r²SCAN run on yttrium molybdate (C2/c), temperature: 300 finished: c-axis phonon thermal conductivity κ_ph at T = 300 K (Boltzmann transport equation, r²SCAN meta-GGA) = 1.37 W m-1 K-1
r²SCAN run on CsSnBi (P-4m2) finished: max. principal κ_L (300 K, BTE, r2SCAN) = 0.22 W m-1 K-1
Meep, on r2SCAN+U run on NaNi4O8 (P63/mmc) finished: wire-grid polarizer extinction ratio at 365 nm = 24.7 dB, WGP transmission T (λ = 365 nm) = 65 %
r²SCAN run on MnOsAl3 (I4mm) finished: volume = 14 Å³ per atom
r²SCAN run on RbAu3S2 (P-3m1) finished: ρ = 7.27 g/cm³, energy above the lowest-energy combination of other phases = -11 meV/atom, cohesive energy of the solid = 3.35 eV per atom
r2SCAN+rVV10 run on ErGa (Cmcm) finished: highest plasma frequency ω_p in any direction = 3.93 eV, maximum-to-median ratio of the three principal plasma frequencies = 1.1
r²SCAN run on Rb2SnTe4 (Pnma) finished: volume = 41 Å³ per atom
r2SCAN+rVV10 run on (0 0 1) TiSiTe surface (I4/mmm) finished: surface formation energy = 0.2 J/m²
r2SCAN, for the best-conducting or the mean polarisation run on Ba2Ag17 (R-3m) finished: energy ħω_pl of the lowest plasma resonance (highest-conductivity or mean polarisation) = 3.52 eV
r2SCAN+rVV10 run on Hg2SbF6 (I4/mmm) finished: ρ = 6.37 g/cm³, energy above the lowest-energy combination of other phases = 205 meV/atom, cohesive energy of the solid = 2.90 eV per atom, DOS(E_F) = 0.21 per eV per atom
r2SCAN+U run on MgCo2MnO6 (R3) finished: net magnetization = 0.0 μB per atom
r²SCAN run on KUS2 (R-3m) (remark: the magnetic order is undecided) finished: net magnetization = 0.8 μB per atom
full matrix elements in PBEsol, on HSE06's bands run on GaAlTe2 (P63mc), carriers: electrons finished: electron mobility calculated with full electron–phonon matrix elements = 190 cm² V⁻¹ s⁻¹
r²SCAN run on (1 0 -1) Hg3AlSn2F9 surface (C2/m) finished: surface formation energy = 0.1 J/m²
r²SCAN run on (1 1 1) RaNbO3 surface (Pm-3m) finished: work function Φ = 2.9 eV
r²SCAN run on TaVSi (Pnma) finished: r2SCAN resistivity of a square wire of width 8 nm at 300 K = 37.1 μΩ-cm
r²SCAN run on magnesium peroxide (Pbca) finished: ρ = 3.28 g/cm³, energy above the lowest-energy combination of other phases = 136 meV/atom, cohesive energy of the solid = 4.32 eV per atom [experiment: MgO2 (Pa-3): density 3.3 g/cm³, cohesive energy 303.6 kcal/mol (single crystal, atomization enthalpy at 298.15 K)]
vdW-DF3-opt2 run on TiH2 (R-3m) finished: net magnetization = 0.0 μB per atom
HSE06 run on WRe2Si (Fm-3m) finished: formation energy = -0.1 eV per atom
PBEsol run on Mn3BeSi4 (P4/mmm) finished: B_0 = 211 GPa
Boltzmann transport at a constant relaxation time (r2SCAN's bands fitted to HSE06's, with spin-orbit coupling) run on dimorphite (tetraarsenic trisulfide) (Pnma), temperature: 600, bands: hse06, doping: 21 finished: thermoelectric power for 10²¹ electrons/cm³ at 600 K assuming a constant relaxation time = -112 μV/K, inertial (conductivity) effective mass at 10²¹ electrons/cm³ and 600 K = 1.94 m0, electron complexity factor at 600 K and n = 10²¹ cm⁻³ = 1.1, (S²σ)_max for electron doping (CRTA, τ = 10 fs, T = 600 K) = 20.8 μW/(cm K²), (S²σ)_max for electron doping along the highest-PF axis (CRTA, τ = 10 fs, T = 600 K) = 46.7 μW/(cm K²), n-type PF_best/PF_worst at 600 K and the optimal doping for the best axis = 7.2
r²SCAN run on Ta2VCo20B6 (Fm-3m) finished: calculated band gap E_g = 0.0 eV
r²SCAN run on aluminum titanate (C2/m) finished: volume = 10 Å³ per atom
r2SCAN+rVV10 run on (1 1 0) Ba2HfNbO6 surface (Fm-3m) finished: surface formation energy = 1.7 J/m²